{"formula": "short-circuited TiN(111)/ZrO2(100)/TiN(111) heterostructure with Ti-terminated TiN and with ZrO2 in the tetragonal P42/nmc phase", "case": "8 cation planes thick, clamped to the polar phase's lattice, pseudocubic indices, fourfold axis in the plane along the polar phase's long axis, rock-salt TiN strained to fit the film, abrupt single-domain model, at the wider of its two interfaces", "xc": "r2SCAN+rVV10", "remark": "not checked against measurements", "interlayer spacing between the last cation layer of the film and the first electrode layer [angstrom]": 2.66, "out-of-plane buckling of the electrode's atomic layer adjacent to the film [angstrom]": 0.17, "net Bader charge on the half of the electrode adjacent to the interface [e/nm²]": 5.83, "avg. Bader charge, outermost film O [e]": -1.41, "largest outward offset of the film's O from its terminal cation layer [angstrom]": 1.51}
{"formula": "polar Pca2_1 Hf0.5Zr0.5O2(001) slab between the (110) faces of two tungsten electrodes shorted together", "case": "8 cation planes thick, ordered alloy, bcc W strained to fit the film, abrupt single-domain model, polarization counted from cubic fluorite, with 1/6 O removed for each outermost cation at its top interface, polarized toward the top interface, at the interface that the polarization points toward", "xc": "r2SCAN+rVV10", "remark": "not checked against measurements", "interlayer spacing between the last cation layer of the film and the first electrode layer [angstrom]": 2.51, "out-of-plane buckling of the electrode's atomic layer adjacent to the film [angstrom]": 0.31, "net Bader charge on the half of the electrode adjacent to the interface [e/nm²]": -1.02, "avg. Bader charge, outermost film O [e]": -1.26, "largest outward offset of the film's O from its terminal cation layer [angstrom]": 0.85}
{"formula": "a shorted capacitor of polar (Pca21) Hf0.5Zr0.5O2 (001) between Mo(110) electrodes", "case": "8 cation planes thick, ordered alloy, bcc Mo strained to fit the film, abrupt single-domain model, polarization counted from cubic fluorite, with 1 O added for each outermost cation at its top interface, polarized toward the top interface, at the interface that the polarization points toward", "xc": "r2SCAN+rVV10", "remark": "not checked against measurements", "interlayer spacing between the last cation layer of the film and the first electrode layer [angstrom]": 2.73, "out-of-plane buckling of the electrode's atomic layer adjacent to the film [angstrom]": 0.53, "net Bader charge on the half of the electrode adjacent to the interface [e/nm²]": 6.96, "avg. Bader charge, outermost film O [e]": -1.23, "largest outward offset of the film's O from its terminal cation layer [angstrom]": 1.33}
{"formula": "short-circuited metal-insulator-metal stack (metal: Pt(110), insulator: wurtzite AlN(0001))", "case": "8 cation planes thick, fcc Pt strained to fit the film, abrupt single-domain model, at the interface that the polarization points toward", "xc": "r2SCAN+rVV10", "remark": "not checked against measurements; an electrode reconstructed", "interlayer spacing between the last cation layer of the film and the first electrode layer [angstrom]": 2.38, "out-of-plane buckling of the electrode's atomic layer adjacent to the film [angstrom]": 0.14, "net Bader charge on the half of the electrode adjacent to the interface [e/nm²]": -6.54, "avg. Bader charge, outermost film N [e]": -2.37, "largest outward offset of the film's N from its terminal cation layer [angstrom]": -0.54}
{"formula": "short-circuited metal-insulator-metal stack (metal: Rh(111), insulator: wurtzite AlN(0001))", "case": "8 cation planes thick, fcc Rh strained to fit the film, abrupt single-domain model, at the interface that the polarization points away from", "xc": "r2SCAN+rVV10", "remark": "not checked against measurements", "interlayer spacing between the last cation layer of the film and the first electrode layer [angstrom]": 2.58, "out-of-plane buckling of the electrode's atomic layer adjacent to the film [angstrom]": 0.10, "net Bader charge on the half of the electrode adjacent to the interface [e/nm²]": 2.13, "avg. Bader charge, outermost film N [e]": -2.02, "largest outward offset of the film's N from its terminal cation layer [angstrom]": 0.55}
{"formula": "short-circuited metal-insulator-metal stack (metal: Pt(111), insulator: wurtzite Al0.67Sc0.33N(0001))", "case": "8 cation planes thick, ordered alloy with zigzag chains of the rarer cation, fcc Pt strained to fit the film, single domain, with 1 N added for each outermost cation at its top interface, polarized toward the top interface, at the interface that the polarization points toward", "xc": "r2SCAN+rVV10", "remark": "not checked against measurements", "interlayer spacing between the last cation layer of the film and the first electrode layer [angstrom]": 3.29, "out-of-plane buckling of the electrode's atomic layer adjacent to the film [angstrom]": 0.27, "net Bader charge on the half of the electrode adjacent to the interface [e/nm²]": 2.49, "avg. Bader charge, outermost film N [e]": -1.46, "largest outward offset of the film's N from its terminal cation layer [angstrom]": 2.07}
{"formula": "shorted MIM structure with iridium-terminated IrAl(001) plates and a (001)-oriented P4mm PbTiO3 insulator", "case": "17 cation planes thick, ending in TiO2, CsCl-type IrAl strained to fit the film, abrupt single-domain model, at the interface that the polarization points away from", "xc": "r2SCAN+rVV10", "remark": "not checked against measurements; the electrode is strained by up to 8.3%", "interlayer spacing between the last cation layer of the film and the first electrode layer [angstrom]": 2.32, "out-of-plane buckling of the electrode's atomic layer adjacent to the film [angstrom]": 0.00, "net Bader charge on the half of the electrode adjacent to the interface [e/nm²]": 2.02, "avg. Bader charge, outermost film O [e]": -1.13, "largest outward offset of the film's O from its terminal cation layer [angstrom]": 0.26}
{"formula": "MoSi2(001)/Pca2_1-HfO2(001)/MoSi2(001) junction in short circuit with Si termination of both electrodes", "case": "8 cation planes thick, tetragonal MoSi2 strained to fit the film, abrupt single-domain model, polarization counted from cubic fluorite, at the interface that the polarization points toward", "xc": "r2SCAN+rVV10", "remark": "not checked against measurements; the film reconstructed here", "interlayer spacing between the last cation layer of the film and the first electrode layer [angstrom]": 2.31, "out-of-plane buckling of the electrode's atomic layer adjacent to the film [angstrom]": 0.08, "net Bader charge on the half of the electrode adjacent to the interface [e/nm²]": -0.34, "avg. Bader charge, outermost film O [e]": -1.41, "largest outward offset of the film's O from its terminal cation layer [angstrom]": 0.63}
{"formula": "SrRuO3/t-PbTiO3 (P4mm)/SrRuO3 (001) junction with SrO-terminated electrodes at zero bias (short circuit)", "case": "17 cation planes thick, ending in TiO2, at -2% biaxial strain, cubic perovskite SrRuO3 strained to fit the film, abrupt single-domain model, at the interface that the polarization points away from", "xc": "r2SCAN+rVV10", "remark": "not checked against measurements", "interlayer spacing between the last cation layer of the film and the first electrode layer [angstrom]": 2.21, "out-of-plane buckling of the electrode's atomic layer adjacent to the film [angstrom]": 0.34, "net Bader charge on the half of the electrode adjacent to the interface [e/nm²]": 2.88, "avg. Bader charge, outermost film O [e]": -1.28, "largest outward offset of the film's O from its terminal cation layer [angstrom]": 0.32}
{"formula": "short-circuited RuO2(101)/GaN(0001)/RuO2(101) capacitor with a wurtzite film and O-terminated electrodes", "case": "8 cation planes thick, rutile RuO2 strained to fit the film, single domain, at the interface that the polarization points toward", "xc": "r2SCAN+rVV10", "remark": "not checked against measurements; the electrode is strained by up to 5.2%; an electrode reconstructed; an interface reacted", "interlayer spacing between the last cation layer of the film and the first electrode layer [angstrom]": 1.74, "out-of-plane buckling of the electrode's atomic layer adjacent to the film [angstrom]": 0.09, "net Bader charge on the half of the electrode adjacent to the interface [e/nm²]": -4.08, "avg. Bader charge, outermost film N [e]": -1.59, "largest outward offset of the film's N from its terminal cation layer [angstrom]": -0.50}
{"formula": "(001)-oriented o-HfO2 (Pca2_1) between two shorted SrVO3(001) electrodes terminated by SrO planes", "case": "8 cation planes thick, cubic perovskite SrVO3 strained to fit the film, abrupt single-domain model, polarization counted from cubic fluorite, at the interface that the polarization points away from", "xc": "r2SCAN+rVV10", "remark": "not checked against measurements; the electrode is strained by up to 7.2%", "interlayer spacing between the last cation layer of the film and the first electrode layer [angstrom]": 3.20, "out-of-plane buckling of the electrode's atomic layer adjacent to the film [angstrom]": 0.32, "net Bader charge on the half of the electrode adjacent to the interface [e/nm²]": 2.49, "avg. Bader charge, outermost film O [e]": -1.33, "largest outward offset of the film's O from its terminal cation layer [angstrom]": 1.23}
{"formula": "short-circuited IrO2(100)/ZrO2(001)/IrO2(100) capacitor with a polar Pca2_1 film and O-terminated electrodes", "case": "8 cation planes thick, rutile IrO2 strained to fit the film, single domain, polarization counted from cubic fluorite, polarity named as it started, at the interface that the polarization points away from", "xc": "r2SCAN+rVV10", "remark": "not checked against measurements; the film didn't stay uniform, so its phase and any polarization are only the starting ones; an electrode reconstructed; an interface reacted; the film reconstructed here", "interlayer spacing between the last cation layer of the film and the first electrode layer [angstrom]": 1.59, "out-of-plane buckling of the electrode's atomic layer adjacent to the film [angstrom]": 0.64, "net Bader charge on the half of the electrode adjacent to the interface [e/nm²]": -1.29, "avg. Bader charge, outermost film O [e]": -1.12, "largest outward offset of the film's O from its terminal cation layer [angstrom]": 1.71}
{"formula": "short-circuited ZrN(111)/ZrO2(001)/ZrN(111) capacitor with a polar Pca2_1 film and Zr-terminated electrodes", "case": "8 cation planes thick, rock-salt ZrN strained to fit the film, abrupt single-domain model, polarization counted from cubic fluorite, at the interface that the polarization points toward", "xc": "r2SCAN+rVV10", "remark": "not checked against measurements; the electrode is strained by up to 6.2%; the film reconstructed here", "interlayer spacing between the last cation layer of the film and the first electrode layer [angstrom]": 2.77, "out-of-plane buckling of the electrode's atomic layer adjacent to the film [angstrom]": 0.21, "net Bader charge on the half of the electrode adjacent to the interface [e/nm²]": 5.48, "avg. Bader charge, outermost film O [e]": -1.41, "largest outward offset of the film's O from its terminal cation layer [angstrom]": 1.46}
{"formula": "a shorted capacitor of tetragonal (P4mm) BaTiO3 (001) between SrO-ended SrRuO3(001) electrodes", "case": "17 cation planes thick, ending in TiO2, cubic perovskite SrRuO3 strained to fit the film, abrupt single-domain model, at the interface that the polarization points toward", "xc": "r2SCAN+rVV10", "remark": "not checked against measurements", "interlayer spacing between the last cation layer of the film and the first electrode layer [angstrom]": 1.88, "out-of-plane buckling of the electrode's atomic layer adjacent to the film [angstrom]": 0.08, "net Bader charge on the half of the electrode adjacent to the interface [e/nm²]": 0.93, "avg. Bader charge, outermost film O [e]": -1.31, "largest outward offset of the film's O from its terminal cation layer [angstrom]": -0.05}
{"formula": "shorted MIM structure with rhodium-terminated RhAl(001) plates and a (001)-oriented P4mm BaTiO3 insulator", "case": "16 cation planes thick, ending in TiO2 below and BaO above, CsCl-type RhAl strained to fit the film, abrupt single-domain model, polarized toward the top interface, at the interface that the polarization points toward", "xc": "r2SCAN+rVV10", "remark": "not checked against measurements; the electrode is strained by up to 5.7%", "interlayer spacing between the last cation layer of the film and the first electrode layer [angstrom]": 3.02, "out-of-plane buckling of the electrode's atomic layer adjacent to the film [angstrom]": 0.06, "net Bader charge on the half of the electrode adjacent to the interface [e/nm²]": -1.95, "avg. Bader charge, outermost film O [e]": -1.23, "largest outward offset of the film's O from its terminal cation layer [angstrom]": -0.14}
{"formula": "a shorted capacitor of polar (Pca21) Hf0.5Zr0.5O2 (001) between RuAl(110) electrodes", "case": "6 cation planes thick, ordered alloy, CsCl-type RuAl strained to fit the film, abrupt single-domain model, polarization counted from cubic fluorite, at the interface that the polarization points toward", "xc": "r2SCAN+rVV10", "remark": "not checked against measurements; the film reconstructed here", "interlayer spacing between the last cation layer of the film and the first electrode layer [angstrom]": 2.42, "out-of-plane buckling of the electrode's atomic layer adjacent to the film [angstrom]": 0.53, "net Bader charge on the half of the electrode adjacent to the interface [e/nm²]": 0.57, "avg. Bader charge, outermost film O [e]": -1.37, "largest outward offset of the film's O from its terminal cation layer [angstrom]": 0.91}